{"compound": "2×1-reconstructed Si0.5Ge0.5(100) surface, one H on each dimer atom, after it has adsorbed 4.9 HF per nm²", "system": "surface unit cell of 1.23 nm²", "method": "r2SCAN+rVV10", "remark": "a rebuilt layer, which a real surface needn't reach; from a provisional projection; one random arrangement of the alloy", "mean back-bond ICOHP before the modification step for surface silicon that takes up 1 added H (only bonds to germanium and silicon that remain intact) [eV]": -5.45, "ICOHP averaged over the intact back bonds from surface Si carrying 1 added H to its Ge and Si neighbors, after modification [eV]": -5.56}